Simulation summary

At the PBEsol on HSE06 geometries level, W on Hf's site next to a vacancy of O in HfZrO4 in Pc (polar orthorhombic phase, Hf and Zr in alternate (001) planes, charge +1, spin 1/2, on the O site with 2 Hf and 2 Zr at a mean 2.19 Å, about C1 symmetry, nucleus: O with 1 W at 1.94 Å, 1 Hf at 2.19 Å and 1 Zr at 2.21 Å, 1.94 Å from the atom with the most spin) shows an isotropic hyperfine interaction with the oxygen-17 nucleus of 1.68 MHz, an A_dip(¹⁷O) (A∥ = A_iso + 2A_dip) of -6.51 MHz, an oxygen-17 quadrupole coupling constant (QCC) of 2.59 MHz and a N↑ − N↓ in the atom's Voronoi cell of 0.053 electrons. At the DD-PBE0 on HSE06 geometries level, a Sn–Li defect pair (Sn_Hf–Li_i) in monoclinic HfO2 (charge 0, spin 1/2, about C1 symmetry, nucleus: O with 2 Hf at 2.03 to 2.12 Å, 1 Sn at 2.18 Å and 1 Li at 2.21 Å, 2.18 Å from the atom with the most spin) (remark: this charge is never the stable one) shows an isotropic hyperfine interaction with the oxygen-17 nucleus of -89.9 MHz, an A_dip(¹⁷O) (A∥ = A_iso + 2A_dip) of -11.6 MHz, an oxygen-17 quadrupole coupling constant (QCC) of -2.41 MHz and a N↑ − N↓ in the atom's Voronoi cell of 0.079 electrons.